DFT results

| formula | space group | system | functional | remark | ρ_0 × λ (∥ c) [10⁻¹⁶ Ω m²] |
|---|---|---|---|---|---|
| Ag2ZnCd | I-4m2 | - | DFT-r2SCAN | doubtful | 12.92 |
| MgRh2AgB | P4/mmm | - | DFT-r2SCAN | - | 38.27 |
| tetragonal MgTi₂Pd₃ | P4/mmm | - | DFT-r2SCAN | - | 8.713 |
| tetragonal YScGa | P4/nmm | - | DFT-r2SCAN | - | 43.07 |
| tetragonal Sc₃Ru₂Al | P4/mmm | - | DFT-r2SCAN | - | 19.72 |
| trigonal BaLaZn₂Sb₂ | P3̄m1 | - | DFT-r2SCAN | doubtful | 21.59 |
| tetragonal BaTa₂P₂ | I4/mmm | lattice parameters set to BaV₂P₂ values | DFT-r2SCAN | - | 32.16 |
| tetragonal CaSc₂In₃ | P4/mmm | - | DFT-r2SCAN | - | 35.93 |
| Pd5In | P-6m2 | on the lattice of Ag5In | DFT-r2SCAN | - | 17.68 |
| tetragonal Y₃Cu₂Al | P4/mmm | - | DFT-r2SCAN | - | 22.88 |
| trigonal ScTi₂N₃ | P3̄m1 | lattice parameters set to ScHf₂N₃ values | DFT-r2SCAN | - | 29.55 |
| hexagonal YAgGe | P6₃mc | - | DFT-PBEsol | - | 126.0 |